HSE06 gives S at the Se position (next to 2 Sn and 1 V) in a sheet of Se₄SnV (x_S = 12.5%) a net magnetic moment of the simulation cell (spin only) of 2.005 μB and a maximum local spin moment of 1.498 μB. r²SCAN predicts that Hf substituting for Nb in NbVO5 (space group Pnma) (1 in 4) (remark: doubtful) has a net magnetic moment of the simulation cell (spin only) of 1 μB. r²SCAN gives a neutral missing Sc atom in orthorhombic CaN₄Sc₂Si (space group Cmcm) (48-atom host supercell) (remark: doubtful: the moment doesn't fit the electron count, so bands are partly filled on this k-mesh) a net magnetic moment of the simulation cell (spin only) of 2.882 μB and a maximum local spin moment of 0.666 μB. LDA gives Sn substituting for Ga in AgGa2AsSe2 (space group I-4m2) (1 in 10) (remark: doubtful: the moment doesn't fit the electron count, so bands are partly filled on this k-mesh) a net magnetic moment of the simulation cell (spin only) of 0.623 μB and a maximum local spin moment of 0.076 μB. r²SCAN predicts that Gd at the La position in rhombohedral BaLaNO (space group R3m) (1/7 substitution) has a net magnetic moment of the simulation cell (spin only) of 7 μB and a maximum local spin moment of 6.955 μB. HSE06 predicts that Zn substituting for Pd (site 2 of 5) in MnPd14Ga (space group P4/mmm) (1 in 28) (remark: doubtful) has a net magnetic moment of the simulation cell (spin only) of 15.21 μB. LDA predicts that Pd at the Ga position in tetragonal Ga₂S₂Te (space group I4₁md) (1/12 substitution) has a net magnetic moment of the simulation cell (spin only) of 1 μB and a maximum local spin moment of 0.285 μB. r²SCAN predicts that Cu at the Si position in cubic perovskite O₃SiSr (1/8 substitution) (remark: doubtful: the moment doesn't fit the electron count, so bands are partly filled on this k-mesh) has a net magnetic moment of the simulation cell (spin only) of 2.331 μB and a maximum local spin moment of 1.069 μB. r2SCAN+rVV10 gives Pb at the In position (site 4 of 4) in triclinic In₂O₅Si (space group P1̄) (1/8 substitution) a net magnetic moment of the simulation cell (spin only) of 0.926 μB and a maximum local spin moment of 0.184 μB. r²SCAN gives Cl at the S position (next to 2 Cu and 1 V) in orthorhombic Cu₂RbS₄V (space group Ama2) (1/16 substitution) a net magnetic moment of the simulation cell (spin only) of 1 μB and a maximum local spin moment of 0.942 μB. r2SCAN+rVV10 predicts that Se substituting for Br in a sheet of CaOBr (1 in 8) has a net magnetic moment of the simulation cell (spin only) of 1 μB and a maximum local spin moment of 0.690 μB. SCAN+rVV10 gives Ga at the Ni position in cubic NiO₆OsTl₂ (space group Fm3̄m) (1/4 substitution) (remark: not the ground state; doubtful: the moment doesn't fit the electron count, so bands are partly filled on this k-mesh) a net magnetic moment of the simulation cell (spin only) of 7.222 μB and a maximum local spin moment of 1.743 μB. LDA gives P at the Se position (site 4 of 5) in trigonal Hf₄S₃Se₅ (space group P3m1) (1/20 substitution) (remark: doubtful: the moment doesn't fit the electron count, so bands are partly filled on this k-mesh) a net magnetic moment of the simulation cell (spin only) of 0.520 μB and a maximum local spin moment of 0.119 μB. PBEsol predicts that As at the Se position (site 2 of 5) in monoclinic Cd₇Se₅Te₃Zn (space group Pm) (1/10 substitution) (remark: doubtful) has a net magnetic moment of the simulation cell (spin only) of 0.333 μB and a maximum local spin moment of 0.098 μB. r²SCAN gives Zr substituting for Cu in stannite Cu2ZnSiTe4 (space group I-42m) (1 in 10) (remark: doubtful) a net magnetic moment of the simulation cell (spin only) of 0.250 μB and a maximum local spin moment of 0.085 μB. r²SCAN gives C at the N position in trigonal NOP (space group P3₂) (x_C = 11.1%) a net magnetic moment of the simulation cell (spin only) of 1 μB and a maximum local spin moment of 0.420 μB. LAK gives Zn substituting for V in MgVO3 (space group Cmcm) (25% Zn) a net magnetic moment of the simulation cell (spin only) of 1 μB and a maximum local spin moment of 0.973 μB. r²SCAN gives a neutral Ge vacancy in MnGeO3 (space group Cmcm) (30-atom cell) (remark: not the ground state) a net magnetic moment of the simulation cell (spin only) of 26 μB and a maximum local spin moment of 4.549 μB. vdW-DF2 gives Tl at the In position in rhombohedral CrInO₆Sr₃ (space group R3̄c) (1/4 substitution) (remark: not the ground state) a net magnetic moment of the simulation cell (spin only) of 12 μB and a maximum local spin moment of 2.632 μB. r²SCAN gives Na at the Mg position in chalcopyrite GeMgP₂ (1/8 substitution) a net magnetic moment of the simulation cell (spin only) of 0.998 μB and a maximum local spin moment of 0.107 μB. GAM predicts that As at the Te position (site 1 of 2) in trigonal Mg₃Se₄Te₂Zn₃ (space group P3m1) (1/6 substitution) (remark: doubtful) has a net magnetic moment of the simulation cell (spin only) of 0.361 μB and a maximum local spin moment of 0.066 μB. BLYP+D3 predicts that Ge at the B position (site 1 of 2) in beta-B₄O₇Zn (1/16 substitution) has a net magnetic moment of the simulation cell (spin only) of 1 μB and a maximum local spin moment of 0.404 μB. r²SCAN predicts that vanadium at the Zr position in a sheet of Hf₂S₄Se₂Zr (1/4 substitution) has a net magnetic moment of the simulation cell (spin only) of 1 μB and a maximum local spin moment of 1.079 μB. PBEsol predicts that F at the O position in trigonal MnO₆PbTe (space group P312) (x_F = 2.78%) (remark: not the ground state; doubtful: the moment doesn't fit the electron count, so bands are partly filled on this k-mesh) has a net magnetic moment of the simulation cell (spin only) of 18.78 μB and a maximum local spin moment of 3.146 μB. PBEsol predicts that Cr at the Pt position in cubic N₂Pt (space group Pa3̄) (1/8 substitution) (remark: doubtful: the moment doesn't fit the electron count, so bands are partly filled on this k-mesh) has a net magnetic moment of the simulation cell (spin only) of 2.633 μB and a maximum local spin moment of 2.530 μB. r2SCAN+rVV10 gives Se at the O position (next to 1 Fe and 1 Ti) in rhombohedral BiFeO₆SrTi (space group R3) (1/24 substitution) (remark: not the ground state) a net magnetic moment of the simulation cell (spin only) of 20 μB and a maximum local spin moment of 3.897 μB. LDA gives a neutral P-on-Al antisite defect in trigonal AlBGa₂P₄ (space group P3m1) (32-atom host supercell) (remark: doubtful) a net magnetic moment of the simulation cell (spin only) of 0.000 μB. r2SCAN+SOC gives a neutral missing Al atom in trigonal Al₂O₆W (space group P3̄1m) (27-atom host supercell) a net magnetic moment of the simulation cell (spin only) of 3.001 μB, a maximum local spin moment of 0.445 μB and a maximum magnitude of the site-projected orbital moment of 0.006 μB. LDA predicts that Cu at the Ca position in K2NiF4-type Ca₂O₄Si (1/10 substitution) has a net magnetic moment of the simulation cell (spin only) of 1 μB and a maximum local spin moment of 0.480 μB. r2SCANh gives a neutral missing In atom (site 1 of 2) in monoclinic Ga₃In₂PSb₄ (space group Cm) (30-atom host supercell) (remark: doubtful: the moment doesn't fit the electron count, so bands are partly filled on this k-mesh) a net magnetic moment of the simulation cell (spin only) of 1.5 μB and a maximum local spin moment of 0.103 μB. rVV10+U gives a neutral I self-interstitial in trigonal INaNiO₆ (space group P312) (27-atom host supercell) (remark: doubtful: the moment doesn't fit the electron count, so bands are partly filled on this k-mesh) a net magnetic moment of the simulation cell (spin only) of 4.199 μB and a maximum local spin moment of 1.566 μB. GAM gives Ge at the Sb position in tetragonal FrMnSb (space group P4/nmm) (1/8 substitution) a net magnetic moment of the simulation cell (spin only) of 0.928 μB and a maximum local spin moment of 4.198 μB.